Computed values

B₂CdLi in P3̄m1, No. 164, 4 + 4 superlattice by GGA-PBEsol -> ΔE_f 0.23 eV per atom
Mo4NiPtAg2 in Pmm2, 2 + 2 superlattice by GGA-PBE -> ΔE_f 0.23 eV per atom
Cd2MnNiS4 in P3m1, 2 + 2 superlattice by LDA -> ΔE_f -0.44 eV per atom
C₂NbSi in P6₃mc, No. 186 by revTPSS (remark: doubtful: it includes the strain energy of another functional's geometry) -> ΔE_f 0.07 eV per atom
ordered Hg₀.₅Zn₀.₅S in R3m, No. 160 by GGA-PBE -> ΔE_f -0.43 eV per atom
ordered Ba₀.₅Sr₀.₅MnO₃ in P3̄m1, No. 164, 2 + 2 superlattice by GGA-PBE (remark: not the ground state) -> ΔE_f -2.25 eV per atom
ordered In₀.₅Al₀.₂₅Ga₀.₂₅Sb₀.₅As₀.₅ in Pc, No. 7, 2 + 2 superlattice by GGA-PBEsol -> ΔE_f -0.17 eV per atom
ordered WSe₁.₇₅S₀.₂₅ in Cm, No. 8 by PBE+D3(BJ) -> ΔE_f -0.60 eV per atom
ordered YSc₀.₅In₀.₅N₂ in R3̄m, No. 166, 1 + 1 superlattice by GGA-PBE (remark: doubtful: it includes the strain energy of another functional's geometry) -> ΔE_f -1.22 eV per atom
HfTiPdZn in P4mm, 3 + 3 superlattice by GGA-PBEsol -> ΔE_f -0.39 eV per atom
AsP₂Ta₃ in Imm2, No. 44 by GGA-PBEsol (remark: doubtful: it includes the strain energy of another functional's geometry) -> ΔE_f -0.87 eV per atom
ordered Mg₀.₅Zn₀.₅SnSe₂ in Pm, No. 6, 2 + 2 superlattice by SevenNet-l3i5 (machine-learned potential) -> ΔE_f -0.59 eV per atom